Computed values

At the DFT-r2SCAN level, La2NiOs3 (R-3m) shows a density of 13.51 g/cm³, an energy above competing phases of 1 meV/atom, a cohesive energy of 6.30 eV/atom and a states at Fermi level of 0.45 per eV per atom.

At the DFT-r2SCAN level, monoclinic ThRu4Sb2As10 (C2/m) shows a density of 8.29 g/cm³, an energy above competing phases of 48 meV/atom and a cohesive energy of 4.31 eV/atom.

According to DFT-r2SCAN, rhombohedral SnSb4As3 (R3m) has a density of 6.10 g/cm³, a cohesive energy of 2.74 eV/atom and a states at Fermi level of 0.231 per eV per atom.

At the DFT-r2SCAN level, monoclinic Ca2HfZrS6 (P2_1/c) shows a density of 4.08 g/cm³, an energy above competing phases of 29 meV/atom and a cohesive energy of 5.43 eV/atom.

At the DFT-r2SCAN level, cubic CaTh3P4 (Pm-3m) shows a density of 7.08 g/cm³, an energy above competing phases of -9 meV/atom, a cohesive energy of 5.89 eV/atom and a states at Fermi level of 0.29 per eV per atom.

According to DFT-r2SCAN, Hf3Ta7C6 (Pm) has a density of 14.22 g/cm³, an energy above competing phases of 23 meV/atom, a cohesive energy of 8.32 eV/atom and a states at Fermi level of 0.16 per eV per atom.

According to DFT-r2SCAN, tetragonal ZrPdPt2 (P4/mmm) has a density of 15.05 g/cm³, an energy above competing phases of -2 meV/atom and a states at Fermi level of 0.13 per eV per atom.

According to r2SCAN+rVV10, rhombohedral trifluorosulfonium tetrafluoroborate ((SF3)(BF4)) (R3m) has a density of 2.33 g/cm³, an energy above competing phases of 15 meV/atom and a cohesive energy of 4.07 eV/atom.

According to r2SCAN+rVV10, In4Te7Se3 (P2/m) has a density of 5.77 g/cm³, an energy above competing phases of 11 meV/atom and a cohesive energy of 2.97 eV/atom.

At the DFT-r2SCAN level, PbSb2S4 (Pnma) shows a density of 5.51 g/cm³, an energy above competing phases of 59 meV/atom and a cohesive energy of 3.16 eV/atom. Measurements on PbSb2S4 (zinckenite, P63) find a density of 5.16 g/cm³ (natural mineral, specific gravity).

According to r2SCAN+rVV10, WNF (P63mc) has a density of 9.93 g/cm³, an energy above competing phases of 553 meV/atom, a cohesive energy of 5.62 eV/atom and a states at Fermi level of 0.16 per eV per atom.

According to DFT-r2SCAN, hexagonal SrPd3Ag2 (P6/mmm) has a density of 8.79 g/cm³, an energy above competing phases of 16 meV/atom, a cohesive energy of 3.67 eV/atom and a states at Fermi level of 0.35 per eV per atom.

At the DFT-r2SCAN level, cubic Ac4Si3 (I-43d) shows a density of 7.11 g/cm³, an energy above competing phases of -41 meV/atom, a cohesive energy of 4.67 eV/atom and a states at Fermi level of 0.01 per eV per atom.

According to DFT-r2SCAN, triclinic Y4Zr3O12 (P-1) has a density of 5.41 g/cm³, an energy above competing phases of -13 meV/atom and a cohesive energy of 7.40 eV/atom.

At the DFT-r2SCAN level, trigonal TiMo2C3 (P-3m1) shows a density of 7.46 g/cm³, an energy above competing phases of 200 meV/atom, a cohesive energy of 6.75 eV/atom and a states at Fermi level of 0.54 per eV per atom.

According to DFT-r2SCAN, orthorhombic germanium monotelluride (GeTe) (Cmcm) has a density of 5.77 g/cm³, an energy above competing phases of 92 meV/atom and a cohesive energy of 3.05 eV/atom. Measurements on GeTe (R3m) find a density of 6.2 g/cm³ (approximate) and a cohesive energy of 589 kJ/mol (heats of formation).